DFT results

r²SCAN with semicore states run on amorphous InGaZnO4 of low density (5.53 g/cm³), O atom (bonded to 2 Ga and 2 Zn at 1.87 to 2.26 Å), defect-free, quenched sample 5 (remark: such values missed their lab check; a learned potential made the glass) finished: oxygen-17 quadrupolar coupling C_Q = -3.61 MHz